Simulation summary

θ-CuAl2 (101)[010] symmetric tilt grain boundary with S replacing Cu, boundary loaded with 1.08 solute atoms per nm²; DFT (r2SCAN) (remark: not checked against measurements; a lower structure of the clean boundary exists); segregation energy relative to the equivalent site in bulk CuAl2 (negative if bound), most stable site: -0.94 eV